{"compound": "chalcopyrite Ga2AsP", "space_group": "I-42d", "method": "r2SCAN meta-GGA", "Ga 4s electron count per atom (filled states)": 1.0, "normalized first moment of the occupied Ga 4s projected density of states about the VBM [eV]": -7.11, "Ga 4p electron count per atom (filled states)": 1.9, "As 4s electron count per atom (filled states)": 1.4, "normalized first moment of the occupied As 4s projected density of states about the VBM [eV]": -10.91, "As 4p electron count per atom (filled states)": 3.6}
{"compound": "GeK2O4Zn", "space_group": "Pca2_1, #29", "method": "r2SCAN meta-GGA", "K 3p electron count per atom (filled states)": 6.0, "normalized first moment of the occupied K 3p projected density of states about the VBM [eV]": -11.87, "Zn 3d electron count per atom (filled states)": 9.9, "normalized first moment of the occupied Zn 3d projected density of states about the VBM [eV]": -3.87, "Ge 4s electron count per atom (filled states)": 0.5, "normalized first moment of the occupied Ge 4s projected density of states about the VBM [eV]": -6.57}
{"compound": "Sb5Si3Zr4", "space_group": "P-4m2, #115", "method": "r2SCAN meta-GGA", "Zr 4d electron count per atom (filled states)": 3.3, "occupied Zr 4d band centre relative to EF [eV]": -2.18, "Si 3p electron count per atom (filled states)": 2.8, "occupied Si 3p band centre relative to EF [eV]": -3.13, "Sb 5s electron count per atom (filled states)": 1.6, "occupied Sb 5s band centre relative to EF [eV]": -9.45}
{"compound": "CoGa2V", "space_group": "P4/mmm, #123", "method": "r2SCAN meta-GGA", "Ga 4p electron count per atom (filled states)": 2.4, "occupied Ga 4p band centre relative to EF [eV]": -4.31}
{"compound": "C12H16BrFN2Pd", "space_group": "P-1, #2", "method": "r2SCAN+rVV10", "N 2p electron count per atom (filled states)": 3.7, "normalized first moment of the occupied N 2p projected density of states about the VBM [eV]": -5.52, "H 1s electron count per atom (filled states)": 0.6, "normalized first moment of the occupied H 1s projected density of states about the VBM [eV]": -5.42, "Pd 4d electron count per atom (filled states)": 8.8, "normalized first moment of the occupied Pd 4d projected density of states about the VBM [eV]": -1.89}
{"compound": "Ce3In3Ru2", "space_group": "C2/m, #12", "method": "r2SCAN meta-GGA", "In 5s electron count per atom (filled states)": 1.1, "occupied In 5s band centre relative to EF [eV]": -5.68, "In 5p electron count per atom (filled states)": 2.0, "occupied In 5p band centre relative to EF [eV]": -2.08}
{"compound": "BaCu2EuF2Te2", "space_group": "P4mm, #99", "method": "r2SCAN meta-GGA", "Ba 5p electron count per atom (filled states)": 5.9, "normalized first moment of the occupied Ba 5p projected density of states about the VBM [eV]": -14.38, "Eu 5d electron count per atom (filled states)": 0.9, "normalized first moment of the occupied Eu 5d projected density of states about the VBM [eV]": -5.07, "Eu 4f electron count per atom (filled states)": 7.0, "normalized first moment of the occupied Eu 4f projected density of states about the VBM [eV]": -0.06}
{"compound": "NaFeAmWO6", "space_group": "P21", "method": "r2SCAN+U", "W 5d electron count per atom (filled states)": 3.0, "normalized first moment of the occupied W 5d projected density of states about the VBM [eV]": -6.23, "O 2p electron count per atom (filled states)": 4.9, "normalized first moment of the occupied O 2p projected density of states about the VBM [eV]": -4.36}
{"compound": "Mg2Cu3", "space_group": "Cmce", "method": "r2SCAN meta-GGA", "Cu 3d electron count per atom (filled states)": 9.8, "occupied Cu 3d band centre relative to EF [eV]": -3.21}
{"compound": "C10H10ClCrNO3", "space_group": "P-1, #2", "method": "r2SCAN+rVV10", "C 2p electron count per atom (filled states)": 2.8, "normalized first moment of the occupied C 2p projected density of states about the VBM [eV]": -4.45, "O 2p electron count per atom (filled states)": 4.6, "normalized first moment of the occupied O 2p projected density of states about the VBM [eV]": -2.53, "Cl 3p electron count per atom (filled states)": 5.4, "normalized first moment of the occupied Cl 3p projected density of states about the VBM [eV]": -2.36}
{"compound": "Y2Co7B3", "space_group": "P6/mmm", "method": "r2SCAN meta-GGA", "Y 4d electron count per atom (filled states)": 2.2, "occupied Y 4d band centre relative to EF [eV]": -2.85, "Co 3d electron count per atom (filled states)": 7.8, "occupied Co 3d band centre relative to EF [eV]": -2.42, "B 2p electron count per atom (filled states)": 2.7, "occupied B 2p band centre relative to EF [eV]": -4.03}
{"compound": "C5H6N2OS", "space_group": "P2_1/c, #14", "method": "r2SCAN+rVV10", "C 2p electron count per atom (filled states)": 2.4, "normalized first moment of the occupied C 2p projected density of states about the VBM [eV]": -5.59, "H 1s electron count per atom (filled states)": 0.6, "normalized first moment of the occupied H 1s projected density of states about the VBM [eV]": -5.91, "O 2p electron count per atom (filled states)": 4.7, "normalized first moment of the occupied O 2p projected density of states about the VBM [eV]": -3.64}
{"compound": "Cs3Ge2I4Cl3", "space_group": "Imm2", "method": "r2SCAN+rVV10", "Cs 5p electron count per atom (filled states)": 6.0, "normalized first moment of the occupied Cs 5p projected density of states about the VBM [eV]": -8.33, "Ge 4s electron count per atom (filled states)": 1.9, "normalized first moment of the occupied Ge 4s projected density of states about the VBM [eV]": -7.08, "Ge 4p electron count per atom (filled states)": 1.7, "I 5p electron count per atom (filled states)": 5.4}
{"compound": "Ga2Hf2V", "space_group": "P4/mbm, #127", "method": "r2SCAN meta-GGA", "Ga 4p electron count per atom (filled states)": 2.5, "occupied Ga 4p band centre relative to EF [eV]": -2.80}
{"compound": "Sr3Te2S", "space_group": "P-3m1", "method": "r2SCAN+rVV10", "Te 5s electron count per atom (filled states)": 1.8, "normalized first moment of the occupied Te 5s projected density of states about the VBM [eV]": -9.75, "Te 5p electron count per atom (filled states)": 5.4, "normalized first moment of the occupied Te 5p projected density of states about the VBM [eV]": -1.31, "S 3p electron count per atom (filled states)": 5.4, "normalized first moment of the occupied S 3p projected density of states about the VBM [eV]": -2.04}
{"compound": "LaSc5", "space_group": "Cm, #8", "method": "r2SCAN meta-GGA", "La 5d electron count per atom (filled states)": 2.9, "occupied La 5d band centre relative to EF [eV]": -1.20, "La 4f electron count per atom (filled states)": 0.1, "occupied La 4f band centre relative to EF [eV]": -0.61, "Sc 3d electron count per atom (filled states)": 1.8, "occupied Sc 3d band centre relative to EF [eV]": -0.85}
{"compound": "In3IrMg3Pt2", "space_group": "P-62m, #189", "method": "r2SCAN meta-GGA", "In 5p electron count per atom (filled states)": 2.5, "occupied In 5p band centre relative to EF [eV]": -3.44}
{"compound": "Ga3NbTi2", "space_group": "Cmmm, #65", "method": "r2SCAN meta-GGA", "Ti 3d electron count per atom (filled states)": 2.9, "occupied Ti 3d band centre relative to EF [eV]": -1.63, "Nb 4d electron count per atom (filled states)": 4.4, "occupied Nb 4d band centre relative to EF [eV]": -2.29, "Ga 4s electron count per atom (filled states)": 1.0, "occupied Ga 4s band centre relative to EF [eV]": -7.20}
{"compound": "Au2In2Zn", "space_group": "Pmmn, #59", "method": "r2SCAN meta-GGA", "In 5p electron count per atom (filled states)": 2.3, "occupied In 5p band centre relative to EF [eV]": -3.71}
{"compound": "Al2C2Cr3Ti", "space_group": "P3m1, #156", "method": "r2SCAN meta-GGA", "Ti 3d electron count per atom (filled states)": 2.9, "occupied Ti 3d band centre relative to EF [eV]": -2.60, "Cr 3d electron count per atom (filled states)": 5.1, "occupied Cr 3d band centre relative to EF [eV]": -2.59, "Al 3p electron count per atom (filled states)": 2.2, "occupied Al 3p band centre relative to EF [eV]": -3.50}
{"compound": "Al4Mo2Zr", "space_group": "I4/mmm, #139", "method": "r2SCAN meta-GGA", "Zr 4d electron count per atom (filled states)": 3.1, "occupied Zr 4d band centre relative to EF [eV]": -2.02, "Mo 4d electron count per atom (filled states)": 5.5, "occupied Mo 4d band centre relative to EF [eV]": -2.45, "Al 3p electron count per atom (filled states)": 2.2, "occupied Al 3p band centre relative to EF [eV]": -3.39}
{"compound": "ClO8Si2Y3", "space_group": "Pnma, #62", "method": "r2SCAN meta-GGA", "Y 4d electron count per atom (filled states)": 1.1, "normalized first moment of the occupied Y 4d projected density of states about the VBM [eV]": -2.85, "Si 3p electron count per atom (filled states)": 0.9, "normalized first moment of the occupied Si 3p projected density of states about the VBM [eV]": -3.87, "O 2p electron count per atom (filled states)": 5.0, "normalized first moment of the occupied O 2p projected density of states about the VBM [eV]": -2.29}
{"compound": "Ca4Ni2Zn3", "space_group": "C2/m, #12", "method": "r2SCAN meta-GGA", "Ni 3d electron count per atom (filled states)": 9.1, "occupied Ni 3d band centre relative to EF [eV]": -1.64, "Zn 3d electron count per atom (filled states)": 10, "occupied Zn 3d band centre relative to EF [eV]": -7.27}
{"compound": "AgNI", "space_group": "P21/c", "method": "r2SCAN+rVV10", "Ag 4d electron count per atom (filled states)": 9.9, "normalized first moment of the occupied Ag 4d projected density of states about the VBM [eV]": -3.34, "N 2p electron count per atom (filled states)": 3.0, "normalized first moment of the occupied N 2p projected density of states about the VBM [eV]": -6.03, "I 5p electron count per atom (filled states)": 5.4, "normalized first moment of the occupied I 5p projected density of states about the VBM [eV]": -2.17}
{"compound": "Au4CaGa2In", "space_group": "R-3m, #166", "method": "r2SCAN meta-GGA", "Ga 4s electron count per atom (filled states)": 1.5, "occupied Ga 4s band centre relative to EF [eV]": -6.38, "Ga 4p electron count per atom (filled states)": 2.4, "occupied Ga 4p band centre relative to EF [eV]": -3.67}
{"compound": "AgF6NaPt", "space_group": "P-31c, #163", "method": "r2SCAN meta-GGA", "Ag 4d electron count per atom (filled states)": 9.9, "normalized first moment of the occupied Ag 4d projected density of states about the VBM [eV]": -0.81, "Pt 5d electron count per atom (filled states)": 7.4, "normalized first moment of the occupied Pt 5d projected density of states about the VBM [eV]": -3.87, "F 2p electron count per atom (filled states)": 5.6, "normalized first moment of the occupied F 2p projected density of states about the VBM [eV]": -4.32}
{"compound": "BaCoO5Sb", "space_group": "C2/c, #15", "method": "r2SCAN+U", "Ba 5p electron count per atom (filled states)": 5.9, "normalized first moment of the occupied Ba 5p projected density of states about the VBM [eV]": -10.06, "Co 3d electron count per atom (filled states)": 6.8, "normalized first moment of the occupied Co 3d projected density of states about the VBM [eV]": -4.29, "Sb 5s electron count per atom (filled states)": 0.7, "normalized first moment of the occupied Sb 5s projected density of states about the VBM [eV]": -8.24}
{"compound": "AuPaBr6", "space_group": "P-1", "method": "r2SCAN+rVV10", "Au 5d electron count per atom (filled states)": 9.6, "normalized first moment of the occupied Au 5d projected density of states about the VBM [eV]": -2.05, "Pa 6d electron count per atom (filled states)": 2.6, "Pa 5f electron count per atom (filled states)": 1.7, "normalized first moment of the occupied Pa 5f projected density of states about the VBM [eV]": -1.39, "Br 4p electron count per atom (filled states)": 5.2}
{"compound": "AlIn4Mg5", "space_group": "P4/mmm, #123", "method": "r2SCAN meta-GGA", "In 5s electron count per atom (filled states)": 1.5, "occupied In 5s band centre relative to EF [eV]": -5.34, "In 5p electron count per atom (filled states)": 2.7, "occupied In 5p band centre relative to EF [eV]": -3.04, "Al 3p electron count per atom (filled states)": 2.8, "occupied Al 3p band centre relative to EF [eV]": -3.08}
{"compound": "Ba2Cu3O6", "space_group": "Fmmm, #69", "method": "r2SCAN meta-GGA", "Ba 5p electron count per atom (filled states)": 5.9, "occupied Ba 5p band centre relative to EF [eV]": -12.07, "Cu 3d electron count per atom (filled states)": 9.1, "occupied Cu 3d band centre relative to EF [eV]": -4.04, "O 2p electron count per atom (filled states)": 5.1, "occupied O 2p band centre relative to EF [eV]": -3.52}
{"compound": "Y2MgAu4In", "space_group": "P4/mmm", "method": "r2SCAN meta-GGA", "Y 4d electron count per atom (filled states)": 2.4, "occupied Y 4d band centre relative to EF [eV]": -2.85, "Au 5d electron count per atom (filled states)": 9.6, "occupied Au 5d band centre relative to EF [eV]": -4.87, "In 5s electron count per atom (filled states)": 1.3, "occupied In 5s band centre relative to EF [eV]": -5.78}
{"compound": "C5H4N2O4Zn", "space_group": "P2_1/c, #14", "method": "r2SCAN+rVV10", "Zn 3d electron count per atom (filled states)": 10, "normalized first moment of the occupied Zn 3d projected density of states about the VBM [eV]": -4.38, "C 2p electron count per atom (filled states)": 2.4, "normalized first moment of the occupied C 2p projected density of states about the VBM [eV]": -5.48, "O 2p electron count per atom (filled states)": 4.8, "normalized first moment of the occupied O 2p projected density of states about the VBM [eV]": -3.93}